Relaxed structures from a DFT study of these cases:
- a 2-atom Ni cluster on hydroxylated monoclinic HfO2(-111), with 2.3 terminal OH and 2.3 bridging OH per nm²
- a single Ni adatom on hydroxylated monoclinic HfO2(-111), with 2.3 terminal OH and 2.3 bridging OH per nm²
- a 3-atom Ni cluster on hydroxylated monoclinic HfO2(-111), with 2.3 terminal OH and 2.3 bridging OH per nm²
- a 4-atom Ni cluster on hydroxylated monoclinic HfO2(-111), with 2.3 terminal OH and 2.3 bridging OH per nm²
- a 5-atom Ni cluster on hydroxylated monoclinic HfO2(-111), with 2.3 terminal OH and 2.3 bridging OH per nm²
- a 6-atom Ni cluster on hydroxylated monoclinic HfO2(-111), with 2.3 terminal OH and 2.3 bridging OH per nm²

They can include metastable forms and reference structures, such as a clean host or a free molecule. Learned potentials proposed many of the starting structures, and made any amorphous part.

A slab (H12Hf36NiO78), relaxed in r2SCAN+rVV10 with the first 45 atoms held:
127
Lattice="11.8704 0 0 -4.9449 11.0328 0 0 0 29.8" pbc="T T F"
H 5.752 0.768 2.002
H 0.146 4.445 2.002
H 6.412 8.123 2.002
O 6.536 0.736 2.554
O 0.931 4.414 2.554
O 7.197 8.091 2.554
H 7.313 2.318 2.788
H 1.708 5.995 2.788
H -3.897 9.673 2.788
O 7.826 3.063 3.194
O 2.221 6.74 3.194
O -3.384 10.418 3.194
O 10.59 0.437 3.717
O 4.985 4.115 3.717
O -0.62 7.792 3.717
O 4.18 0.523 3.891
O -1.425 4.201 3.891
O 4.84 7.878 3.891
O 1.743 1.993 4.308
Hf 9.5 2.306 4.263
O 8.008 5.67 4.308
Hf 3.895 5.984 4.263
O 2.403 9.348 4.308
Hf -1.71 9.662 4.263
Hf 6.26 0.164 4.484
O 8.253 0.694 4.527
Hf 3.756 2.563 4.467
Hf 0.655 3.842 4.484
O 2.648 4.372 4.527
Hf -1.849 6.241 4.467
Hf 6.92 7.519 4.484
O -2.957 8.05 4.527
Hf 4.416 9.918 4.467
Hf 0.508 0.409 4.787
Hf 6.773 4.087 4.787
Hf 1.168 7.764 4.787
O 5.818 2.115 5.187
O 0.212 5.793 5.187
O 6.478 9.47 5.187
O -0.556 2.245 5.378
O 5.71 5.923 5.378
O 0.105 9.6 5.378
O 8.502 3.201 5.728
O 2.897 6.879 5.728
O -2.708 10.556 5.728
O 3.694 2.779 6.437
O -1.893 6.46 6.435
O 4.367 10.137 6.431
O 6.61 0.161 6.778
O 1.018 3.838 6.801
O 7.28 7.5 6.795
O 0.209 0.304 6.942
O 6.467 3.976 6.941
O 0.857 7.65 6.946
Hf 5.486 1.981 7.289
Hf -0.107 5.657 7.298
Hf 6.15 9.333 7.298
Hf -0.267 2.286 7.547
Hf 0.394 9.639 7.543
O 4.215 0.411 7.595
O -1.383 4.087 7.576
Hf 5.988 5.953 7.566
O 4.89 7.767 7.583
O 9.638 1.685 7.701
Hf 8.512 3.498 7.75
O 4.008 5.359 7.676
Hf 2.908 7.189 7.746
O -1.578 9.022 7.715
Hf -2.698 10.843 7.752
Hf 8.361 0.125 7.977
Hf 2.752 3.808 8.013
Hf -2.855 7.458 7.991
O 8.04 5.47 8.348
O 2.425 9.174 8.32
O 1.767 1.791 8.362
O 7.233 1.956 8.503
O 1.631 5.647 8.549
O -3.979 9.305 8.511
O 4.532 2.988 8.848
O -1.095 6.575 8.877
O 5.201 10.344 8.853
O -0.242 2.642 9.584
O 5.973 6.16 9.596
O 0.397 9.955 9.565
O 8.823 3.524 9.916
O 3.292 7.269 9.851
O -2.405 10.882 9.927
O 2.401 3.68 10.126
O -3.193 7.34 10.091
O 3.104 11.03 10.073
Hf 1.491 1.688 10.493
Hf 7.725 5.35 10.499
Hf 2.137 9.074 10.489
O 0.858 7.499 10.747
O 5.606 1.381 10.768
Hf 7.597 1.932 10.808
Hf 4.497 3.196 10.806
Hf 2.061 5.73 10.815
Hf -1.111 6.896 10.823
O 6.219 8.761 10.787
Hf -3.633 9.28 10.798
Hf 5.158 10.595 10.823
O 0.233 0.111 10.949
O 6.521 3.754 11.013
Hf -0.596 10.822 11.04
Hf -1.252 3.494 11.057
O 0.094 5.109 11.068
Hf 5.004 7.141 11.114
O 9.683 1.603 11.416
O 4.065 5.16 11.352
O -1.548 8.914 11.399
O 3.254 1.66 11.587
O -2.339 5.326 11.553
O 3.884 9.162 11.725
O 0.388 2.605 12.145
O 6.722 6.371 12.107
O 1.061 10.05 12.111
H 7.225 7.117 12.519
H 1.591 10.794 12.509
Ni 3.048 7.73 12.623
O 7.332 1.294 12.726
H 0.897 3.196 12.708
O -3.898 8.733 12.737
O 2.1 6.171 12.95
H 8.129 1.24 13.261
H -3.101 8.7 13.272
H 2.712 5.596 13.425

A slab (H12Hf36NiO78), relaxed in PBEsol with the first 45 atoms held:
127
Lattice="11.8704 0 0 -4.9449 11.0328 0 0 0 29.8" pbc="T T F"
H 5.752 0.768 2.002
H 0.146 4.445 2.002
H 6.412 8.123 2.002
O 6.536 0.736 2.554
O 0.931 4.414 2.554
O 7.197 8.091 2.554
H 7.313 2.318 2.788
H 1.708 5.995 2.788
H -3.897 9.673 2.788
O 7.826 3.063 3.194
O 2.221 6.74 3.194
O -3.384 10.418 3.194
O 10.59 0.437 3.717
O 4.985 4.115 3.717
O -0.62 7.792 3.717
O 4.18 0.523 3.891
O -1.425 4.201 3.891
O 4.84 7.878 3.891
O 1.743 1.993 4.308
Hf 9.5 2.306 4.263
O 8.008 5.67 4.308
Hf 3.895 5.984 4.263
O 2.403 9.348 4.308
Hf -1.71 9.662 4.263
Hf 6.26 0.164 4.484
O 8.253 0.694 4.527
Hf 3.756 2.563 4.467
Hf 0.655 3.842 4.484
O 2.648 4.372 4.527
Hf -1.849 6.241 4.467
Hf 6.92 7.519 4.484
O -2.957 8.05 4.527
Hf 4.416 9.918 4.467
Hf 0.508 0.409 4.787
Hf 6.773 4.087 4.787
Hf 1.168 7.764 4.787
O 5.818 2.115 5.187
O 0.212 5.793 5.187
O 6.478 9.47 5.187
O -0.556 2.245 5.378
O 5.71 5.923 5.378
O 0.105 9.6 5.378
O 8.502 3.201 5.728
O 2.897 6.879 5.728
O -2.708 10.556 5.728
O 3.696 2.785 6.436
O -1.891 6.464 6.434
O 4.369 10.142 6.431
O 6.611 0.166 6.779
O 1.018 3.841 6.801
O 7.28 7.505 6.796
O 0.214 0.306 6.94
O 6.47 3.978 6.939
O 0.859 7.652 6.943
Hf 5.484 1.98 7.282
Hf -0.107 5.654 7.291
Hf 6.149 9.33 7.292
Hf -0.263 2.291 7.546
Hf 0.398 9.644 7.54
O 4.211 0.413 7.584
O -1.385 4.088 7.568
Hf 5.992 5.958 7.563
O 4.886 7.768 7.574
O 9.64 1.69 7.708
O 4.011 5.364 7.682
Hf 2.902 7.191 7.747
O -1.577 9.027 7.72
Hf 8.508 3.5 7.751
Hf -2.701 10.845 7.752
Hf 8.363 0.13 7.979
Hf 2.753 3.817 8.018
Hf -2.852 7.463 7.991
O 8.036 5.473 8.349
O 2.419 9.178 8.321
O 1.762 1.795 8.365
O 7.233 1.957 8.506
O 1.631 5.649 8.545
O -3.98 9.306 8.513
O 4.531 2.987 8.844
O 5.201 10.341 8.85
O -1.092 6.576 8.87
O -0.24 2.658 9.582
O 5.974 6.173 9.59
O 0.393 9.97 9.561
O 3.291 7.273 9.848
O 8.823 3.528 9.917
O -2.409 10.887 9.928
O 8.055 0.003 10.069
O 2.407 3.69 10.128
O -3.187 7.345 10.084
Hf 1.49 1.691 10.493
Hf 7.722 5.356 10.501
Hf 2.132 9.085 10.492
O 0.855 7.508 10.748
O 5.607 1.396 10.777
Hf 7.6 1.94 10.797
Hf 4.493 3.199 10.8
Hf 2.07 5.748 10.82
Hf -1.112 6.898 10.815
O 6.222 8.774 10.796
Hf -3.628 9.286 10.786
Hf 5.155 10.593 10.819
O 0.233 0.115 10.958
O 6.523 3.76 11.018
Hf -0.59 10.828 11.045
Hf -1.25 3.501 11.057
O 0.098 5.121 11.085
Hf 5.013 7.143 11.112
O 9.68 1.61 11.421
O 4.072 5.168 11.358
O -1.552 8.922 11.403
O -2.334 5.332 11.542
O 3.256 1.667 11.579
O 3.883 9.161 11.722
O 0.386 2.611 12.142
O 6.734 6.396 12.092
O 1.071 10.078 12.099
H 7.252 7.187 12.478
H 1.618 10.863 12.476
Ni 3.045 7.728 12.596
O 7.332 1.23 12.702
H 0.9 3.239 12.677
O 7.974 8.649 12.711
O 2.12 6.175 12.956
H 8.154 1.146 13.212
H -3.071 8.588 13.219
H 2.773 5.597 13.394

A slab (H12Hf36NiO78), relaxed in rev-vdW-DF2 with the first 45 atoms held:
127
Lattice="11.8704 0 0 -4.9449 11.0328 0 0 0 29.8" pbc="T T F"
H 5.752 0.768 2.002
H 0.146 4.445 2.002
H 6.412 8.123 2.002
O 6.536 0.736 2.554
O 0.931 4.414 2.554
O 7.197 8.091 2.554
H 7.313 2.318 2.788
H 1.708 5.995 2.788
H -3.897 9.673 2.788
O 7.826 3.063 3.194
O 2.221 6.74 3.194
O -3.384 10.418 3.194
O 10.59 0.437 3.717
O 4.985 4.115 3.717
O -0.62 7.792 3.717
O 4.18 0.523 3.891
O -1.425 4.201 3.891
O 4.84 7.878 3.891
O 1.743 1.993 4.308
Hf 9.5 2.306 4.263
O 8.008 5.67 4.308
Hf 3.895 5.984 4.263
O 2.403 9.348 4.308
Hf -1.71 9.662 4.263
Hf 6.26 0.164 4.484
O 8.253 0.694 4.527
Hf 3.756 2.563 4.467
Hf 0.655 3.842 4.484
O 2.648 4.372 4.527
Hf -1.849 6.241 4.467
Hf 6.92 7.519 4.484
O -2.957 8.05 4.527
Hf 4.416 9.918 4.467
Hf 0.508 0.409 4.787
Hf 6.773 4.087 4.787
Hf 1.168 7.764 4.787
O 5.818 2.115 5.187
O 0.212 5.793 5.187
O 6.478 9.47 5.187
O -0.556 2.245 5.378
O 5.71 5.923 5.378
O 0.105 9.6 5.378
O 8.502 3.201 5.728
O 2.897 6.879 5.728
O -2.708 10.556 5.728
O -1.897 6.459 6.45
O 4.362 10.136 6.446
O 3.69 2.778 6.451
O 6.614 0.161 6.794
O 1.021 3.838 6.817
O 7.283 7.5 6.811
O 0.209 0.3 6.958
O 6.467 3.973 6.957
O 0.857 7.646 6.963
Hf 5.485 1.98 7.304
Hf -0.108 5.655 7.314
Hf 6.15 9.332 7.314
O 4.212 0.409 7.617
Hf -0.265 2.285 7.572
O -1.387 4.084 7.597
Hf 5.99 5.953 7.592
O 4.885 7.765 7.607
Hf 0.397 9.639 7.568
O 9.638 1.68 7.719
O 4.008 5.354 7.695
O -1.578 9.016 7.734
Hf 8.505 3.491 7.77
Hf 2.901 7.181 7.767
Hf -2.704 10.836 7.771
Hf 8.36 0.118 8.012
Hf 2.75 3.802 8.047
Hf -2.857 7.451 8.025
O 1.765 1.787 8.396
O 8.037 5.465 8.383
O 2.423 9.169 8.355
O 7.227 1.949 8.54
O -3.984 9.298 8.548
O 1.626 5.639 8.586
O 4.535 2.981 8.886
O -1.093 6.566 8.916
O 5.205 10.338 8.891
O -0.25 2.635 9.626
O 5.966 6.154 9.636
O 0.388 9.947 9.606
O 3.291 7.263 9.894
O 8.824 3.516 9.956
O -2.404 10.874 9.966
O -3.195 7.332 10.139
O 3.103 11.023 10.122
O 2.4 3.672 10.174
Hf 1.49 1.679 10.542
Hf 7.722 5.34 10.548
Hf 2.135 9.066 10.54
O 5.606 1.37 10.818
O 0.854 7.492 10.803
O 6.221 8.75 10.838
Hf 7.597 1.925 10.871
Hf 4.493 3.183 10.856
Hf 2.062 5.723 10.877
Hf -1.116 6.882 10.875
Hf -3.632 9.273 10.859
Hf 5.155 10.582 10.874
O 0.231 0.104 11.011
Hf -1.255 3.481 11.121
O 6.518 3.747 11.077
O 0.093 5.098 11.128
Hf -0.599 10.809 11.103
Hf 5.002 7.128 11.175
O 4.066 5.151 11.42
O 9.68 1.593 11.488
O -1.551 8.903 11.471
O -2.345 5.313 11.623
O 3.251 1.647 11.656
O 3.883 9.148 11.791
O 0.388 2.59 12.214
O 6.723 6.362 12.172
O 1.063 10.042 12.176
H 7.232 7.12 12.588
H 1.597 10.798 12.581
Ni 3.039 7.712 12.697
O 7.322 1.281 12.8
H 0.902 3.185 12.784
O 7.962 8.716 12.808
O 2.09 6.143 13.03
H 8.124 1.228 13.345
H -3.106 8.683 13.354
H 2.71 5.562 13.51

A slab (H12Hf36Ni2O78, net moment 2 μB), relaxed in r2SCAN+rVV10 with the first 45 atoms held:
128
Lattice="11.8704 0 0 -4.9449 11.0328 0 0 0 29.8" pbc="T T F"
H 5.752 0.768 2.002
H 0.146 4.445 2.002
H 6.412 8.123 2.002
O 6.536 0.736 2.554
O 0.931 4.414 2.554
O 7.197 8.091 2.554
H 7.313 2.318 2.788
H 1.708 5.995 2.788
H -3.897 9.673 2.788
O 7.826 3.063 3.194
O 2.221 6.74 3.194
O -3.384 10.418 3.194
O 10.59 0.437 3.717
O 4.985 4.115 3.717
O -0.62 7.792 3.717
O 4.18 0.523 3.891
O -1.425 4.201 3.891
O 4.84 7.878 3.891
O 1.743 1.993 4.308
Hf 9.5 2.306 4.263
O 8.008 5.67 4.308
Hf 3.895 5.984 4.263
O 2.403 9.348 4.308
Hf -1.71 9.662 4.263
Hf 6.26 0.164 4.484
O 8.253 0.694 4.527
Hf 3.756 2.563 4.467
Hf 0.655 3.842 4.484
O 2.648 4.372 4.527
Hf -1.849 6.241 4.467
Hf 6.92 7.519 4.484
O -2.957 8.05 4.527
Hf 4.416 9.918 4.467
Hf 0.508 0.409 4.787
Hf 6.773 4.087 4.787
Hf 1.168 7.764 4.787
O 5.818 2.115 5.187
O 0.212 5.793 5.187
O 6.478 9.47 5.187
O -0.556 2.245 5.378
O 5.71 5.923 5.378
O 0.105 9.6 5.378
O 8.502 3.201 5.728
O 2.897 6.879 5.728
O -2.708 10.556 5.728
O 3.7 2.765 6.434
O -1.908 6.436 6.434
O 4.357 10.122 6.433
O 6.615 0.155 6.792
O 1.002 3.824 6.8
O 7.273 7.502 6.783
O 0.202 0.305 6.947
O 6.472 3.974 6.942
O 0.863 7.652 6.937
Hf 5.491 1.979 7.291
Hf -0.115 5.656 7.296
Hf 6.156 9.332 7.29
Hf 5.998 5.953 7.545
Hf 0.389 9.632 7.542
O 4.226 0.414 7.617
Hf -0.276 2.281 7.607
O -1.379 4.09 7.633
O 4.886 7.765 7.61
O 9.617 1.681 7.695
O 4.019 5.354 7.675
Hf 2.91 7.169 7.746
O -1.584 9.04 7.671
Hf -2.703 10.853 7.747
Hf 8.521 3.503 7.755
Hf 8.361 0.109 7.987
Hf 2.75 3.792 7.984
Hf -2.85 7.478 7.98
O 2.427 9.144 8.342
O 1.776 1.798 8.354
O 8.035 5.477 8.352
O 7.234 1.959 8.528
O 1.629 5.63 8.511
O -3.976 9.315 8.493
O 4.55 2.994 8.843
O -1.048 6.691 8.841
O 5.203 10.344 8.84
O -0.282 2.51 9.646
O 5.984 6.207 9.575
O 0.382 9.893 9.575
O 8.807 3.541 9.937
O 3.203 7.201 9.911
O -2.409 10.877 9.918
O 2.427 3.662 10.083
O -3.182 7.363 10.062
O 3.06 10.993 10.081
Hf 1.452 1.668 10.502
Hf 7.734 5.367 10.511
Hf 2.138 9.032 10.492
Hf 7.593 1.956 10.747
O 6.266 8.722 10.734
O 5.61 1.398 10.789
Hf 4.482 3.213 10.798
O -0.006 5.094 10.802
Hf 1.982 5.616 10.786
Hf -1.107 6.919 10.802
Hf -3.618 9.28 10.814
Hf 5.158 10.517 10.801
O 0.242 0.078 11.035
O 6.493 3.773 11.002
Hf 5.007 7.132 11.04
O 0.915 7.46 10.999
Hf -0.604 10.827 11.028
Hf -1.304 3.549 11.18
O 9.635 1.459 11.349
O 4.058 5.245 11.4
O -1.542 8.943 11.417
O -2.358 5.436 11.533
O 3.281 1.655 11.563
O 3.922 8.993 11.574
O 6.674 6.379 12.106
O 1.081 10.048 12.105
O 0.634 2.743 12.16
H 1.193 3.55 12.402
H 7.195 7.123 12.51
H 1.639 10.726 12.531
O 1.764 5.012 12.741
O 7.969 8.664 12.73
O 7.43 1.434 12.816
Ni 9.182 2.262 13.097
H 2.594 4.985 13.226
H 6.696 1.809 13.309
H -3.122 8.62 13.29
Ni -0.66 3.083 13.603

A slab (H12Hf36Ni2O78, net moment 2 μB), relaxed in r2SCAN+rVV10 with the first 45 atoms held:
128
Lattice="11.8704 0 0 -4.9449 11.0328 0 0 0 29.8" pbc="T T F"
H 5.752 0.768 2.002
H 0.146 4.445 2.002
H 6.412 8.123 2.002
O 6.536 0.736 2.554
O 0.931 4.414 2.554
O 7.197 8.091 2.554
H 7.313 2.318 2.788
H 1.708 5.995 2.788
H -3.897 9.673 2.788
O 7.826 3.063 3.194
O 2.221 6.74 3.194
O -3.384 10.418 3.194
O 10.59 0.437 3.717
O 4.985 4.115 3.717
O -0.62 7.792 3.717
O 4.18 0.523 3.891
O -1.425 4.201 3.891
O 4.84 7.878 3.891
O 1.743 1.993 4.308
Hf 9.5 2.306 4.263
O 8.008 5.67 4.308
Hf 3.895 5.984 4.263
O 2.403 9.348 4.308
Hf -1.71 9.662 4.263
Hf 6.26 0.164 4.484
O 8.253 0.694 4.527
Hf 3.756 2.563 4.467
Hf 0.655 3.842 4.484
O 2.648 4.372 4.527
Hf -1.849 6.241 4.467
Hf 6.92 7.519 4.484
O -2.957 8.05 4.527
Hf 4.416 9.918 4.467
Hf 0.508 0.409 4.787
Hf 6.773 4.087 4.787
Hf 1.168 7.764 4.787
O 5.818 2.115 5.187
O 0.212 5.793 5.187
O 6.478 9.47 5.187
O -0.556 2.245 5.378
O 5.71 5.923 5.378
O 0.105 9.6 5.378
O 8.502 3.201 5.728
O 2.897 6.879 5.728
O -2.708 10.556 5.728
O 3.696 2.752 6.434
O -1.91 6.444 6.433
O 4.359 10.12 6.435
O 6.607 0.147 6.794
O 1.007 3.819 6.786
O 7.273 7.499 6.79
O 0.207 0.3 6.937
O 6.474 3.977 6.938
O 0.866 7.66 6.94
Hf 5.491 1.975 7.296
Hf -0.116 5.653 7.29
Hf 6.152 9.331 7.298
Hf -0.27 2.272 7.544
Hf 5.998 5.952 7.547
O -1.38 4.088 7.616
O 4.89 7.768 7.626
Hf 0.391 9.632 7.575
O 4.226 0.415 7.652
O 9.623 1.679 7.672
O 4.019 5.36 7.664
Hf 2.905 7.175 7.745
O -1.585 9.035 7.681
Hf 8.512 3.495 7.752
Hf -2.7 10.844 7.754
Hf 8.359 0.119 7.986
Hf 2.756 3.803 7.975
Hf -2.851 7.477 7.989
O 1.768 1.783 8.365
O 8.034 5.468 8.361
O 2.437 9.148 8.352
O 7.237 1.95 8.508
O 1.63 5.638 8.488
O -3.97 9.309 8.498
O 4.563 3.026 8.837
O -1.058 6.673 8.836
O 5.209 10.366 8.846
O -0.288 2.528 9.576
O 5.979 6.192 9.582
O 0.387 9.876 9.607
O 8.806 3.515 9.923
O 3.198 7.196 9.918
O -2.411 10.857 9.967
O 2.424 3.686 10.054
O -3.177 7.336 10.089
O 3.083 11.011 10.087
Hf 1.452 1.684 10.508
Hf 7.738 5.354 10.514
Hf 2.127 9.019 10.496
O -0.002 5.043 10.729
O 6.263 8.742 10.713
O 5.601 1.421 10.76
Hf 7.6 1.919 10.814
Hf 4.503 3.261 10.793
Hf 1.989 5.599 10.803
Hf -1.103 6.842 10.798
Hf 5.155 10.562 10.808
Hf -3.625 9.267 10.852
O 0.236 0.092 11.006
Hf -1.263 3.454 11.043
O 6.526 3.775 11.024
Hf 5.01 7.151 11.035
O 0.911 7.428 11.023
Hf -0.625 10.933 11.047
O 9.663 1.563 11.414
O 4.055 5.261 11.417
O -1.502 8.812 11.431
O 3.253 1.759 11.516
O -2.34 5.317 11.575
O 3.933 9.011 11.563
O 0.42 2.707 12.103
O 6.684 6.393 12.1
O 1.111 10 12.135
H 0.937 3.465 12.494
H 7.197 7.118 12.538
H 1.6 10.765 12.554
O 7.311 1.266 12.725
O 1.697 4.988 12.727
O 7.927 8.72 12.757
Ni -0.698 9.59 13.105
H 8.089 1.231 13.287
H 2.482 4.949 13.28
H -3.233 8.909 13.391
Ni 3.128 0.044 14.13

A slab (H12Hf36Ni2O78, net moment 2 μB), relaxed in r2SCAN+rVV10 with the first 45 atoms held:
128
Lattice="11.8704 0 0 -4.9449 11.0328 0 0 0 29.8" pbc="T T F"
H 5.752 0.768 2.002
H 0.146 4.445 2.002
H 6.412 8.123 2.002
O 6.536 0.736 2.554
O 0.931 4.414 2.554
O 7.197 8.091 2.554
H 7.313 2.318 2.788
H 1.708 5.995 2.788
H -3.897 9.673 2.788
O 7.826 3.063 3.194
O 2.221 6.74 3.194
O -3.384 10.418 3.194
O 10.59 0.437 3.717
O 4.985 4.115 3.717
O -0.62 7.792 3.717
O 4.18 0.523 3.891
O -1.425 4.201 3.891
O 4.84 7.878 3.891
O 1.743 1.993 4.308
Hf 9.5 2.306 4.263
O 8.008 5.67 4.308
Hf 3.895 5.984 4.263
O 2.403 9.348 4.308
Hf -1.71 9.662 4.263
Hf 6.26 0.164 4.484
O 8.253 0.694 4.527
Hf 3.756 2.563 4.467
Hf 0.655 3.842 4.484
O 2.648 4.372 4.527
Hf -1.849 6.241 4.467
Hf 6.92 7.519 4.484
O -2.957 8.05 4.527
Hf 4.416 9.918 4.467
Hf 0.508 0.409 4.787
Hf 6.773 4.087 4.787
Hf 1.168 7.764 4.787
O 5.818 2.115 5.187
O 0.212 5.793 5.187
O 6.478 9.47 5.187
O -0.556 2.245 5.378
O 5.71 5.923 5.378
O 0.105 9.6 5.378
O 8.502 3.201 5.728
O 2.897 6.879 5.728
O -2.708 10.556 5.728
O 3.708 2.772 6.435
O -1.912 6.433 6.431
O 4.355 10.123 6.436
O 6.619 0.162 6.8
O 1.004 3.822 6.792
O 7.268 7.502 6.782
O 0.201 0.301 6.942
O 6.471 3.973 6.943
O 0.866 7.655 6.936
Hf 5.494 1.983 7.297
Hf -0.116 5.653 7.294
Hf 6.149 9.331 7.291
Hf 5.996 5.952 7.548
Hf 0.392 9.635 7.541
O 4.229 0.416 7.611
Hf -0.273 2.273 7.582
O -1.375 4.088 7.632
O 4.884 7.763 7.626
O 9.614 1.683 7.683
O 4.019 5.352 7.682
O -1.582 9.041 7.67
Hf -2.7 10.856 7.747
Hf 8.522 3.507 7.759
Hf 2.904 7.164 7.751
Hf 8.363 0.118 7.996
Hf 2.746 3.791 7.985
Hf -2.852 7.481 7.969
O 1.782 1.799 8.341
O 8.026 5.477 8.355
O 2.429 9.142 8.351
O 7.241 1.974 8.547
O 1.621 5.626 8.504
O -3.977 9.315 8.49
O -1.052 6.695 8.832
O 5.202 10.347 8.842
O 4.541 2.981 8.854
O -0.298 2.449 9.613
O 5.981 6.197 9.585
O 0.387 9.913 9.574
O 3.186 7.184 9.923
O -2.4 10.869 9.912
O 8.848 3.582 9.953
O -3.179 7.358 10.046
O 2.412 3.661 10.081
O 3.073 11.007 10.093
Hf 1.452 1.661 10.5
Hf 7.715 5.377 10.522
Hf 2.139 9.031 10.493
O 6.257 8.71 10.728
O 5.62 1.411 10.844
Hf 7.606 1.964 10.788
Hf 4.473 3.216 10.808
O -0.067 5.091 10.785
Hf 1.955 5.592 10.816
Hf -1.101 6.955 10.79
Hf -3.624 9.275 10.8
Hf 5.16 10.514 10.806
O 0.247 0.055 11.014
O 6.489 3.782 10.973
Hf 4.987 7.126 11.044
O 0.901 7.461 10.983
Hf -0.601 10.832 11.033
Hf -1.26 3.47 11.155
O 9.668 1.452 11.413
O 4.039 5.234 11.413
O -1.545 8.95 11.421
O 3.269 1.654 11.561
O 3.917 8.989 11.574
O -2.408 5.58 11.68
O 0.504 2.679 12.074
O 6.654 6.381 12.116
O 1.077 10.03 12.102
H 7.179 7.134 12.506
H 1.653 10.701 12.521
H 0.968 3.405 12.552
O 7.962 8.647 12.717
O 7.46 1.308 12.834
O 1.69 5.065 12.753
Ni 9.022 2.489 13.024
H 6.707 1.647 13.329
Ni 9.585 4.607 13.324
H 2.473 5.057 13.309
H -3.123 8.618 13.27

A slab (H12Hf36Ni2O78, net moment 2 μB), relaxed in r2SCAN+rVV10 with the first 45 atoms held:
128
Lattice="11.8704 0 0 -4.9449 11.0328 0 0 0 29.8" pbc="T T F"
H 5.752 0.768 2.002
H 0.146 4.445 2.002
H 6.412 8.123 2.002
O 6.536 0.736 2.554
O 0.931 4.414 2.554
O 7.197 8.091 2.554
H 7.313 2.318 2.788
H 1.708 5.995 2.788
H -3.897 9.673 2.788
O 7.826 3.063 3.194
O 2.221 6.74 3.194
O -3.384 10.418 3.194
O 10.59 0.437 3.717
O 4.985 4.115 3.717
O -0.62 7.792 3.717
O 4.18 0.523 3.891
O -1.425 4.201 3.891
O 4.84 7.878 3.891
O 1.743 1.993 4.308
Hf 9.5 2.306 4.263
O 8.008 5.67 4.308
Hf 3.895 5.984 4.263
O 2.403 9.348 4.308
Hf -1.71 9.662 4.263
Hf 6.26 0.164 4.484
O 8.253 0.694 4.527
Hf 3.756 2.563 4.467
Hf 0.655 3.842 4.484
O 2.648 4.372 4.527
Hf -1.849 6.241 4.467
Hf 6.92 7.519 4.484
O -2.957 8.05 4.527
Hf 4.416 9.918 4.467
Hf 0.508 0.409 4.787
Hf 6.773 4.087 4.787
Hf 1.168 7.764 4.787
O 5.818 2.115 5.187
O 0.212 5.793 5.187
O 6.478 9.47 5.187
O -0.556 2.245 5.378
O 5.71 5.923 5.378
O 0.105 9.6 5.378
O 8.502 3.201 5.728
O 2.897 6.879 5.728
O -2.708 10.556 5.728
O 3.715 2.776 6.442
O -1.897 6.465 6.424
O 4.352 10.133 6.437
O 6.628 0.169 6.811
O 1.018 3.823 6.795
O 7.269 7.517 6.776
O 0.202 0.309 6.949
O 0.861 7.655 6.936
O 6.47 3.962 6.953
Hf 5.5 1.976 7.299
Hf -0.109 5.659 7.289
Hf 6.139 9.341 7.301
Hf 5.998 5.96 7.533
Hf 0.392 9.646 7.54
O 4.22 0.418 7.58
Hf -0.277 2.29 7.585
O -1.388 4.097 7.559
O 4.877 7.754 7.587
O 9.618 1.683 7.714
Hf 8.524 3.51 7.741
O 4.028 5.335 7.701
O -1.575 9.053 7.701
Hf 2.909 7.158 7.751
Hf -2.704 10.863 7.758
Hf 8.383 0.097 8.032
Hf 2.752 3.781 7.998
Hf -2.853 7.493 7.958
O 8.037 5.503 8.309
O 1.765 1.802 8.368
O 2.409 9.133 8.351
O 1.626 5.623 8.507
O -3.981 9.322 8.501
O 7.243 1.952 8.591
O -1.068 6.673 8.829
O 4.543 2.914 8.894
O 5.172 10.288 8.863
O -0.26 2.631 9.6
O 6 6.229 9.562
O 0.406 10.001 9.579
O 8.852 3.618 9.86
O 3.22 7.186 9.903
O -2.397 10.898 9.923
O -3.179 7.377 10.047
O 2.434 3.675 10.101
O 3.067 10.967 10.138
Hf 1.433 1.712 10.514
Hf 7.763 5.404 10.464
Hf 2.123 9.026 10.482
Hf 7.659 2.022 10.746
Hf 4.508 3.22 10.842
O -0.024 5.105 10.79
Hf 1.97 5.607 10.806
Hf -1.112 6.94 10.783
O 6.243 8.716 10.793
Hf -3.623 9.296 10.801
O 6.516 3.813 10.9
O 0.894 7.465 10.933
Hf 5.173 10.525 10.894
O 0.247 0.09 10.989
O 5.712 1.44 11.094
O 9.765 1.524 11.114
Hf -1.321 3.553 11.143
Hf 5.015 7.082 11.057
Hf -0.595 10.847 11.065
O 4.071 5.222 11.439
O -1.535 8.97 11.407
O 3.266 1.667 11.553
O -2.344 5.47 11.559
O 3.825 8.813 11.701
O 0.391 2.728 12.128
O 6.711 6.353 12.106
O 1.048 9.969 12.129
O 8.773 3.104 12.538
H 0.911 3.456 12.547
H 7.224 7.117 12.49
H 1.654 10.562 12.615
O 1.712 5.072 12.748
O -3.867 8.644 12.713
Ni 8.995 1.163 12.911
H 8.357 3.78 13.083
Ni 4.054 9.956 13.201
H 2.509 5.035 13.282
H -3.074 8.612 13.255
